Simulation summary

HSE06 predicts that the (100) facet of monoclinic Co4 Fe1 Ni8 (space group #12) (slab thickness = 11.7 Å) has a calculated electronic band gap of 0.00 eV.
GW (G0W0 from r2SCAN) gives the (110) surface of SrSiAs2 (space group I-42d) (7.5 Å film) a calculated electronic band gap of 2.52 eV.
HSE03 predicts that the (100) facet of tetragonal Ag2 B1 Ga1 O4 (space group #82) (slab thickness = 4.8 Å) has a calculated electronic band gap of 2.05 eV.
HSE06 predicts that monoclinic Cd1 Cu1 Ga1 S3 (space group #8) has a calculated electronic band gap of 1.41 eV.
r2SCAN+rVV10 predicts that monoclinic Al1 Si1 Te1 (space group #12) has a calculated electronic band gap of 1.14 eV.
PBEsol+DMFT predicts that monoclinic Fe6 Ni2 Pt1 (space group #12) has a calculated electronic band gap of 0.00 eV.
HSEsol predicts that the (010) surface of BaIn2Ga (space group Amm2) (12.6 Å film) has a calculated electronic band gap of 0.00 eV.
HSE12 predicts that the (010) surface of LaPbO2Cl (space group P21/m) (8.2 Å film) has a calculated electronic band gap of 4.39 eV.
OFR2 predicts that orthorhombic Br4 Cl4 Cu2 In1 Tl3 (space group #38) has a calculated electronic band gap of 0.00 eV.
HISS predicts that a (001) film of Ge1 Ir1 Se1 (ca. 14 Å thick, in the ordered crystal's own setting) has a calculated electronic band gap of 0.00 eV.
GW (G0W0 from r2SCAN) predicts that orthorhombic Cs2 P3 (space group #69) has a calculated electronic band gap of 2.14 eV.
optB88-vdW gives the (100) surface of BaZn2AsSb (space group P4/nmm) (4.8 Å film) a calculated electronic band gap of 0.00 eV.
HSE06 gives the (10-10) facet of hexagonal Ga1 La1 Pt2 (space group #194) (slab thickness = 15.2 Å) a calculated electronic band gap of 0.00 eV.
optB88-vdW predicts that trigonal C3 Nb1 Ta2 (space group #164) has a calculated electronic band gap of 0.00 eV.
HSE06 predicts that monoclinic Co4 Ir8 Mo1 Ta3 (space group #8) has a calculated electronic band gap of 0.00 eV.
HISS gives a sheet of monoclinic Ga2 In2 Se5 Te1 (space group #8) (1-layer) a calculated electronic band gap of 1.46 eV.
r2SCAN+SOC gives the (110) surface of TaPt2 (space group I4/mmm) (9.5 Å film) a calculated electronic band gap of 0.00 eV.
PBEsol gives the (001) facet of monoclinic Ag1 Ga1 O1 S1 (space group #14) (slab thickness = 14.6 Å) a calculated electronic band gap of 1.35 eV.
HSE03 predicts that orthorhombic Al1 Ga2 Hf2 (space group #43) has a calculated electronic band gap of 0.00 eV.
HSEsol gives a (100) film of Co3 Fe2 Ni2 (ca. 8 Å thick, in the ordered crystal's own setting) a calculated electronic band gap of 0.00 eV.
LDA gives the (11-20) facet of rhombohedral Na1 S2 Zr1 (space group #166) (slab thickness = 9.1 Å) a calculated electronic band gap of 0.00 eV.
HSE06 gives the (101) facet of tetragonal As3 Ba2 La4 N2 (space group #139) (slab thickness = 4.8 Å) a calculated electronic band gap of 0.00 eV.
HSE06 gives the (10-10) facet of rhombohedral Au1 Cl1 Rb2 (space group #166) (slab thickness = 8.1 Å) a calculated electronic band gap of 1.28 eV.
r2SCAN0 predicts that monoclinic Ag1 Au1 Ca1 S4 Si1 (space group #5) has a calculated electronic band gap of 2.59 eV.